{"compound": "Sn_5 on 2D hexagonal BN (monolayer)", "system": "most favorable stacked or standing-up configuration", "method": "r2SCAN+rVV10", "shortest Sn-Sn internuclear distance in the cluster [Å]": 2.81, "distance to the nearest surface N atom [Å]": 3.46, "sum of the Bader charges of the cluster atoms [e]": 0.05, "Hirshfeld-partitioned net spin moment on the supported cluster [μ_B]": 0.0, "energy to detach the cluster from the support with its shape held frozen (positive if bound) [eV]": 0.56}
{"compound": "α-quartz SiO2", "space_group": "P3221, trigonal", "system": "C_O–Zr_Si complex, charge +1, spin 1/2, about C1 symmetry, nucleus: Si with 4 O at 1.59 to 1.65 Å, 2.73 Å from the atom with the most spin", "method": "HSE06", "remark": "a lower, rearranged state exists; the isotropic part lacks core polarization", "²⁹Si Fermi contact term [MHz]": -3.76, "A_dip(²⁹Si) (A∥ = A_iso + 2A_dip) [MHz]": -1.41}